{"formula": "Mo at the fcc Cu Σ5 (210)[001] symmetric tilt GB", "case": "X_Cu substitutional at the GB, distance to GB plane 2.6 Å, one X atom per 0.86 nm²", "xc": "r2SCAN", "remark": "this method missed its lab check", "energy change on moving the solute from a substitutional site in bulk Cu to the segregation site [eV]": -0.17}